First-principles data

| Crystal | Space group | Theory | Result |
|---|---|---|---|
| Cs3Cu2MnCl9 | P-3m1 | r2SCAN+U+rVV10 | EFG tensor eigenvalue V_zz for Cu 0.05 ×10²¹ V/m²; quadrupole asymmetry parameter for copper 0.00; abs(C_Q) for Cu 0.278 MHz; highest zero-field quadrupole resonance frequency of the Cu nuclei 0.139 MHz; EFG tensor eigenvalue V_zz for Mn -0.01 ×10²¹ V/m² |
| Sc-Pt-Sn compound Sc6PtSn2 | P-62m, No. 189 | r²SCAN | EFG tensor eigenvalue V_zz for Sn 13.0 ×10²¹ V/m²; quadrupole asymmetry parameter for tin 0.00 |
| Ag6SbO6 | P-31c | r²SCAN | EFG tensor eigenvalue V_zz for Sb -0.93 ×10²¹ V/m²; quadrupole asymmetry parameter for antimony 0.00; abs(C_Q) for Sb 12.2 MHz; highest zero-field quadrupole resonance frequency of the Sb nuclei 3.65 MHz; EFG tensor eigenvalue V_zz for O 6.38 ×10²¹ V/m²; quadrupole asymmetry parameter for oxygen 0.54 |
| barium telluride BaTe | P63/mmc, No. 194 | r2SCAN+rVV10 | EFG tensor eigenvalue V_zz for Ba -5.46 ×10²¹ V/m²; quadrupole asymmetry parameter for barium 0.00; abs(C_Q) for Ba 31.2 MHz; highest zero-field quadrupole resonance frequency of the Ba nuclei 15.6 MHz; EFG tensor eigenvalue V_zz for Te -2.10 ×10²¹ V/m²; quadrupole asymmetry parameter for tellurium 0.00 |
| barium nickel platinum germanide BaNiPtGe2 | I-4m2, No. 119 | r²SCAN | EFG tensor eigenvalue V_zz for Ba -8.17 ×10²¹ V/m²; quadrupole asymmetry parameter for barium 0.00; abs(C_Q) for Ba 46.6 MHz; highest zero-field quadrupole resonance frequency of the Ba nuclei 23.3 MHz; EFG tensor eigenvalue V_zz for Ge 6.58 ×10²¹ V/m²; quadrupole asymmetry parameter for germanium 0.10 |
| Au-Al compound Au3Al | Immm, No. 71 | r²SCAN | EFG tensor eigenvalue V_zz for Al 0.93 ×10²¹ V/m²; quadrupole asymmetry parameter for aluminum 0.82; abs(C_Q) for Al 3.29 MHz; highest zero-field quadrupole resonance frequency of the Al nuclei 0.894 MHz |
| La-Pd-In compound La3PdIn11 | P4/mmm, No. 123 | r²SCAN | EFG tensor eigenvalue V_zz for Pd -1.25 ×10²¹ V/m²; quadrupole asymmetry parameter for palladium 0.00; abs(C_Q) for Pd 19.9 MHz; highest zero-field quadrupole resonance frequency of the Pd nuclei 5.96 MHz |
| La-Ag-Ga compound La3Ag3Ga | C2/m, No. 12 | r²SCAN | EFG tensor eigenvalue V_zz for Ga -2.85 ×10²¹ V/m²; quadrupole asymmetry parameter for gallium 0.99; abs(C_Q) for Ga 11.8 MHz; highest zero-field quadrupole resonance frequency of the Ga nuclei 6.79 MHz |